Task: estimate the MACE-MPA-0 (machine-learned potential) result for Ta2WTiC4 (Cmmm) (remark: without LO-TO splitting).
Answer: top optical phonon 711 cm-1

Q: What does DFT-PBEsol give for Rb$_2$LiAgThO$_4$ (Cm) (remark: without LO-TO splitting)?
A: The top optical phonon is 607 cm-1.